{"formula": "tetragonal KAg2AsO4", "sg": "#121", "case": "(100) slab, t_film = 11.8 Å", "xc": "DFT-r2SCAN", "ionization potential [eV]": 5.47}
{"formula": "cubic CsKMnH6", "sg": "#216", "case": "(110) slab, t_film = 12.0 Å", "xc": "DFT-PBE", "ionization potential [eV]": 4.91}
{"formula": "monoclinic TaVO5", "sg": "#11", "case": "(010) slab, t_film = 3.7 Å", "xc": "r²SCAN+rVV10", "ionization potential [eV]": 7.19}
{"formula": "InGaAlSb3", "sg": "Cm", "case": "(010) surface, 13.3 Å film", "xc": "PBE+D3", "ionization potential [eV]": 4.44}
{"formula": "trigonal CdHgZn2S4", "sg": "#156", "case": "(11-20) slab, t_film = 3.9 Å", "xc": "DFT-PBE", "ionization potential [eV]": 6.10}
{"formula": "orthorhombic NaCdSb", "sg": "#62", "case": "(010) slab, t_film = 11.8 Å", "xc": "DFT-r2SCAN", "ionization potential [eV]": 4.07}
{"formula": "rhombohedral MgZnO2", "sg": "#166", "case": "(11-20) slab, t_film = 6.1 Å", "xc": "DFT-PBE", "ionization potential [eV]": 4.95}
{"formula": "tetragonal KCdSb", "sg": "#129", "case": "(100) slab, t_film = 19.2 Å", "xc": "DFT-HSE06", "ionization potential [eV]": 3.56}
{"formula": "monoclinic Bi5SbTe9", "sg": "#8", "case": "2D sheet, number of layers: 2", "xc": "DFT (LDA)", "ionization potential [eV]": 5.32}
{"formula": "AlB2N3", "case": "2D sheet", "xc": "revPBE+D3(BJ)", "ionization potential [eV]": 5.32}
{"formula": "WMoSe3S", "case": "2D sheet", "xc": "DFT-HSE06", "remark": "doubtful", "ionization potential [eV]": 5.59}
{"formula": "Mo2S2SeTe", "case": "sheet", "xc": "DFT-PBE", "remark": "doubtful", "ionization potential [eV]": 4.72}